Calculations on RuSi (ruthenium monosilicide) [Pm3̄m] (constant hydrostatic P = 8 GPa, tension ∥ [100], other σij relaxed, σ and ε referenced to the state under P alone) with RPBE (remark: not checked against measurements; in r2SCAN an instability sets in before the peak) yield an ideal tensile strength (first maximum of the true stress) of 27.7 GPa and an engineering strain corresponding to the ideal tensile strength of 10 %. Calculations on a perfect crystal of fcc Ir (pulled normal to (210) at 0 K with the lateral lattice held and no shear, in its smallest cell, which allows no slip) with RPBE (remark: not checked against measurements) yield an ideal tensile strength (maximum normal stress) of 42.5 GPa. With RPBE, we obtain for In₂O₃ (indium oxide) [Ia3̄] (bixbyite-type, [111] tensile loading, all other stress components relaxed) (remark: the same calculation in r2SCAN missed its lab check; earlier instabilities weren't tested) an ideal tensile strength (first maximum of the true stress) of 9.89 GPa. Calculations on Pd₂Si (palladium silicide) [P6̄2m] (Fe₂P prototype, [0001] tensile loading, all other stresses zero) with RPBE (remark: the same calculation in r2SCAN missed its lab check; in r2SCAN an instability sets in before the peak) yield an ideal tensile strength (first maximum of the true stress) of 20.4 GPa. Calculations on the Σ17 (410)[001] symmetric tilt grain boundary in fcc Cu (T = 0 K, tension ⊥ GB, fixed transverse cell, 54-site bicrystal, min. width 3.6 Å, GB–GB distance 12 Å, E_cut = 450 eV) with DFT (PBEsol) (remark: not checked against measurements; usually a few % past an instability) yield an ideal tensile strength (maximum normal stress) of 16.6 GPa. Calculations on AlTi₂C [P6₃/mmc] (MAX phase, tensile loading along [0001] under uniaxial-stress conditions) with r2SCAN meta-GGA (remark: this method missed its lab check) yield an ideal tensile strength (first maximum of the true stress) of 27.6 GPa and an ideal strength to Young's modulus ratio of 0.101. Calculations on Ti₅Si₃ (pentatitanium trisilicide) [P6₃/mcm] (Mn₅Si₃ prototype, [21̄1̄0] tensile loading, all other stresses zero) with DFT (PBEsol) (remark: the same calculation in r2SCAN missed its lab check) yield an ideal tensile strength (first maximum of the true stress) of 28.7 GPa. With RPBE, we obtain for ZrN (zirconium nitride) [Fm3̄m] (constant hydrostatic P = 4 GPa, tension ∥ [111], other σij relaxed, σ and ε referenced to the state under P alone) (remark: not checked against measurements; in r2SCAN an instability sets in before the peak) an ideal tensile strength (first maximum of the true stress) of 88.1 GPa and an engineering strain corresponding to the ideal tensile strength of 42.5 %. With RPBE, we obtain for PtSi [Pnma] (MnP-type structure, axes b < a < c, in tension along [010], other stresses relaxed) (remark: the same calculation in r2SCAN missed its lab check; in r2SCAN the structure is unstable, or nearly so, even before it's strained; earlier instabilities weren't tested) an ideal tensile strength (first maximum of the true stress) of 16.1 GPa. Calculations on TiAl (titanium aluminide) [P4/mmm] (L1₀, uniaxial tension along [101], other stresses relaxed) with RPBE (remark: the same calculation in r2SCAN missed its lab check) yield an ideal tensile strength (first maximum of the true stress) of 12.0 GPa. Calculations on an ordered alloy with antimony at a site fraction x = 1/16 on the germanium sublattice of Ge (germanium) [Fd3̄m] (neutral Ge₁₅Sb supercell, space group R3m, uniaxial tension along [111], all other stress components relaxed) with HSE06 on r²SCAN geometries (remark: not checked against measurements; a rough estimate, from a coarse k-mesh; earlier instabilities weren't tested) yield an ideal tensile strength estimated at the r2SCAN peak strain of 12.3 GPa. Calculations on an ordered alloy with tellurium at a site fraction x = 1/8 on the arsenic sublattice of GaAs (gallium arsenide) [F4̄3m] (neutral Ga₈As₇Te supercell, space group F4̄3m, uniaxial tension along [111], all other stress components relaxed) with DFT (PBEsol) (remark: not checked against measurements; earlier instabilities weren't tested) yield an ideal tensile strength (first maximum of the true stress) of 10.3 GPa, an engineering strain corresponding to the ideal tensile strength of 16 % and a relative change in theoretical tensile strength σth vs. the pure host of -19.7 %. Calculations on an ordered alloy with Ag on 1 of 16 Ru sites in Ru [P63/mmc] (neutral Ru15Ag cell of symmetry P-6m2, in tension along [0001], other stresses relaxed) with RPBE (remark: not checked against measurements; earlier instabilities weren't tested; the pure host has one before its peak) yield an ideal tensile strength (first maximum of the true stress) of 28.3 GPa, an engineering strain corresponding to the ideal tensile strength of 15 % and a relative change in theoretical tensile strength σth vs. the pure host of -28.9 %. Calculations on the (103)[010] symmetric tilt grain boundary in C11b MoSi2 (pulled along its normal at 0 K with the lateral lattice held, 36-site bicrystal 3.2 Å across at its narrowest with boundaries 12 Å apart, 450 eV cutoff) with DFT (PBEsol) (remark: not checked against measurements; usually a few % past an instability) yield an ideal tensile strength (maximum normal stress) of 34.3 GPa. With DFT (PBEsol), we obtain for CoSi (cobalt monosilicide) [P2₁3] (B20 structure, tensile strain along [100] with all other stress components zero) (remark: the same calculation in r2SCAN missed its lab check) an ideal tensile strength (first maximum of the true stress) of 25.4 GPa. With HSE06 on r²SCAN geometries, we obtain for LiF [Fm-3m] (in tension along [110], other stresses relaxed) (remark: the same calculation in r2SCAN missed its lab check; in r2SCAN an instability sets in before the peak) an ideal tensile strength estimated at the r2SCAN peak strain of 12.7 GPa. Calculations on an ordered alloy with ruthenium at a site fraction x = 1/16 on the molybdenum sublattice of Mo (molybdenum) [Im3̄m] (uncharged Mo₁₅Ru ordered cell, symmetry Pm-3m, pulled along [100] under uniaxial stress) with r2SCAN meta-GGA (remark: not checked against measurements; earlier instabilities weren't tested) yield an ideal tensile strength (first maximum of the true stress) of 27.9 GPa, an engineering strain corresponding to the ideal tensile strength of 12.5 % and a relative change in theoretical tensile strength σth vs. the pure host of -11.5 %. With RPBE, we obtain for GaSb (gallium antimonide) [F4̄3m] (uniaxial tension along [100] superimposed on a constant hydrostatic tensile stress of 2 GPa, other stress components relaxed, stress and strain relative to the hydrostatic state) (remark: not checked against measurements) an ideal tensile strength (first maximum of the true stress) of 8.38 GPa and an engineering strain corresponding to the ideal tensile strength of 30 %. Calculations on Mo₃Si (trimolybdenum silicide) [Pm3̄n] (Cr₃Si prototype, [100] tensile loading, all other stresses zero) with DFT (PBEsol) (remark: the same calculation in r2SCAN missed its lab check; in r2SCAN an instability sets in before the peak) yield an ideal tensile strength (first maximum of the true stress) of 41.1 GPa. Calculations on the (0001) twin boundary in WC-type TaN (pulled along its normal at 0 K with the lateral lattice held, 16-site bicrystal 2.9 Å across at its narrowest with boundaries 11 Å apart, 520 eV cutoff) with DFT (PBEsol) (remark: not checked against measurements; usually a few % past an instability) yield an ideal tensile strength (maximum normal stress) of 85.4 GPa. Calculations on Be (beryllium) [P6₃/mmc] (under uniaxial tension along [21̄1̄0], all other stress components relaxed) with DFT (PBEsol) (remark: the same calculation in r2SCAN missed its lab check) yield an ideal tensile strength (first maximum of the true stress) of 21.3 GPa. With r2SCAN meta-GGA, we obtain for HfO₂ (hafnium oxide) [Pca2₁] (polar orthorhombic, shortest axis b and longest a, tensile loading along [001] with the other five stress components relaxed) (remark: this method missed its lab check; the functionals may not fail in the same way) an ideal tensile strength (first maximum of the true stress) of 26.6 GPa and an ideal strength to Young's modulus ratio of 0.074. With DFT (PBEsol), we obtain for AlP [F-43m] (in tension along [111], other stresses relaxed) (remark: the same calculation in r2SCAN missed its lab check) an ideal tensile strength (first maximum of the true stress) of 17.7 GPa. With RPBE, we obtain for Ti2N [P42/mnm] (anti-rutile-type structure, in tension along [100], other stresses relaxed) (remark: the same calculation in r2SCAN missed its lab check) an ideal tensile strength (first maximum of the true stress) of 25.5 GPa.